monoclinic (P21/c) HfO2 with Sc on 12.5% of the cation sites and Nb on 12.5% of the cation sites, stress-free, one quasi-random Hf24Sc4Nb4O64 cell by r²SCAN+rVV10 (remark: not checked against measurements) => K$_{VRH}$ 182 GPa, Hill shear modulus, G$_{H}$ 99 GPa
tetragonal (P42/nmc) Hf$_{0.5}$Zr$_{0.5}$O$_{2}$ doped with 6.25 at.% Si (cation basis), stress-free, one quasi-random Hf15Zr15Si2O64 cell by r²SCAN+rVV10 (remark: the tetragonal cell is distorted, and is tetragonal only on average) => effective coordination number around Si 4.0, average length of bonds to Si 1.674 Å, effective coordination number around Hf 6.4, average length of bonds to Hf 2.126 Å, effective coordination number around Zr 6.5, average length of bonds to Zr 2.137 Å
CHCHCHCHCH adsorbed on Si-terminated PtSi(011) (axes b < a < c) by rev-vdW-DF2 => nearest-neighbour C_ads–Si_surf distance 1.84 Å, maximum C-C bond length within the adsorbate 1.42 Å
second transition state in the aqueous cleavage of the Si-O bond of Si(OH)3-OH by H2SO4, 3 further explicit waters, etchant at 1 mol/L, its parts already together, associative path; at this point: Si-O breaks by ωB97M-V/SMD//B3LYP-D4 => WBI of the Si–O bond to the leaving group 0.16, IAO net charge q(Si) of the central atom 1.91 e, leaving-oxygen IAO charge -0.75 e
Σ17 (530)[001] symmetric tilt grain boundary in C11b MoSi2 by r²SCAN + Landauer transport (remark: this method missed its lab check on pure metals' clean boundaries; sensitive to the cell, as the crystal has few channels) => area-specific resistance 10.6 fΩ m², electron reflection coefficient R (mean) 54.5 %, area-normalised Landauer conductance, G/A 0.05122 ×10¹⁵ S/m²
H$_{2}$O$_{2}$-mediated Y–O bond scission in the Y$_{2}$O$_{3}$ model cluster YF$_{2}$(H$_{2}$O)-OY(OH)$_{2}$(H$_{2}$O) in water without cleavage of the etchant's O–O bond, 3 further explicit waters, etchant at 1 mol/L, a path on which the metal first binds the new group by ωB97M-V/SMD//B3LYP-D4 (remark: this method missed its lab check; the change with temperature is unreliable; the metal has fewer neighbors than in many solids, so may react far more easily than its film; the metal may hold too few waters; ωB97M-V's barriers on metals are below measured ones; forms with a further bridge, which can be much lower, were left out) => Gibbs free energy barrier at 80 °C (largest rise from the reactants or any preceding minimum) 44.5 kJ mol⁻¹, log10 of the per-bond transition state theory rate in s⁻¹ at 80 °C in 1 M etchant 6.3
amorphous SiO$_{2}$ with a surface OH density of 4.1 nm⁻², surface O atom (bonded to H and Si, and to Si of the adsorbate; donating an H bond to O; 0.1 Å below the adsorbate-free surface's top heavy atom) beside intact adsorbed SiF2, coverage 0.69 per nm² by PBEsol ΔSCF on r²SCAN+rVV10 geometries (remark: its lab check passed, but had no case like this; one small patch, and a learned potential made the glass; the surface is metastable, as it has a lower form; at best metastable, as a reacted form is lower) => O 1s XPS binding energy referred to the vacuum level of the surface before adsorption and calibrated to a single measured peak 538.81 eV, binding energy offset of the oxygen 1s photoemission peak from the substrate's own peak 0.65 eV
the reaction RuH(PF2)2(PF3)* → Ru(PF2)2(PF3)* + H* on Ru(0001) by harmonic transition-state theory on optB88-vdW//rev-vdW-DF2 (remark: the same calculation in rev-vdW-DF2 missed its lab check on barriers; a ligand is bound by another atom than usual) => log10(k$_{rev}$/s⁻¹) at 300 °C, per site at unit coverages 10.3
aqueous [SnF(H2O)3]⁺, distorted seesaw, singlet by B3LYP-D4/C-PCM with no outer waters => O-H bond distance (most positive H) 0.974 Å, ZPE correction 193.7 kJ mol⁻¹, CN(Sn) 4
antipolar Pbca ZrO$_{2}$ (211) slab in vacuum (5 cation layers), indexed on a 10.1 × 5.3 × 5.1 Å cell, bare by r²SCAN+rVV10 (remark: not checked against measurements) => average bond length of 2-fold coordinated surface O 2.00 Å, average Bader charge of surface O_2c -1.26 e, average bond length of 3-fold coordinated surface O 2.17 Å, average Bader charge of surface O_3c -1.34 e, average bond length of 4-fold coordinated surface O 2.19 Å, average Bader charge of surface O_4c -1.35 e
amorphous Al2O3 with 7.2 OH per nm², carrying the product of O-H* + RuO4 → O-RuO3(OH)*, reaction RuO3(OH)* + H2 → (RuO3(OH)·H2)* (with its H-H bond parted), 1.11 nm² cell, gas at 10 Pa by transition-state theory on optB88-vdW//r²SCAN+rVV10 (remark: not checked against measurements; one patch of a glass that a learned potential made; the slab has a lower form) => Arrhenius parameter E$_{a}$ for the rate constant from the adsorbed state at 250 °C 0.17 eV, log10[k(250 °C)/s⁻¹] for the adsorbed precursor state reacting 9.5, log10(k$_{rev}$/s⁻¹) at 250 °C -14.4, lg of the reactive collision probability at the surface at 250 °C -3.1
amorphous InGaZnO4 of low density (5.53 g/cm³), O atom (bonded to 3 In and 1 Zn at 1.92 to 2.33 Å), defect-free, quenched sample 8 by r²SCAN with semicore states (remark: such values missed their lab check; a learned potential made the glass; the sign means little, as η is near 1) => NQCC C_Q for ¹⁷O -1.87 MHz
o-HfO$_{2}$(100)/a-Al$_{2}$O$_{3}$ heterostructure, O atom (bonded to 3 Hf at 2.03 to 2.16 Å; 5.8 Å into the orthorhombic HfO2 from the interface) in a stack by DFT-HSE06 (remark: one small model of the interface) => IAO partial charge on O in the ground state -0.78 e
second transition state in the aqueous cleavage of the Si-O bond of Si(OH)3-OTi(OH)3 (a cluster model of a silicate of Ti) by H3PO4, 3 further explicit waters, etchant at 1 mol/L, associative path; at this point: H transfer by ωB97M-V/SMD//B3LYP-D4 => WBI of the Si–O bond to the leaving group 0.48, IAO net charge q(Si) of the central atom 1.86 e, leaving-oxygen IAO charge -0.81 e
the reaction Rh(C2H4)(Cp)* → Rh(Cp)* + C2H4* on Al/Rh-terminated RhAl(110) by harmonic transition-state theory on rev-vdW-DF2 (remark: this method missed its lab check on barriers; no saddle, as the path falls straight to the products) => log10 of the forward rate constant in s⁻¹ at 200 °C 6.7, log10 of the forward rate constant in s⁻¹ at 300 °C 7.9, log10 of the forward rate constant in s⁻¹ at 400 °C 8.8, log10(k$_{rev}$/s⁻¹) at 300 °C, per site at unit coverages 2.7
F occupying the oxygen site in amorphous 5:1:3 In-Ga-Zn oxide, at an O site originally bonded to Zn at 1.99 Å, In at 2.08 Å, Zn at 2.12 Å, In at 2.19 Å by DFT-HSE06 (remark: a learned potential made the glass; not checked against measurements; one site in one model; may include the glass's own relaxation; in a larger cell the conduction band may take its electrons) => transition level (+1/-1) below E$_{c}$ -0.80 eV